Calculated properties

DFT (PBEsol) gives monoclinic Na2CN2 (sodium cyanamide) (C2/m, #12) (-1% (001) biaxial strain) a hole conductivity effective mass (directional harmonic mean) of 2.250 mₑ, a ΔE vs. the undeformed cell of 0.793 meV/atom and an average in-plane stress (tensile positive) of -0.894 GPa.

rVV10 predicts that monoclinic C6H8Cl2N2Pt (P2/c, #13) (remark: doubtful) has a hole conductivity effective mass (directional harmonic mean) of 0.681 mₑ.

MACE-MPA-0 (machine-learned potential) predicts that monoclinic Au4V (C2/m, #12) (+2% (100) biaxial strain) has an average volume per atom of 17.5 Å^3/atom.

HSE06+D3 gives monoclinic ordered GaTe0.625Se0.375 (Pm, #6) (Pm site ordering, fraction of unlike pairs = 19%) a crystallographic density D_x of 5.199 g/cm3, an average nearest-neighbour interatomic distance of 2.515 Å, an a-axis length of 6.849 Å, a cell parameter along the b axis of 3.962 Å, a c lattice constant of 16.86 Å and a conventional-cell β of 90.01 deg.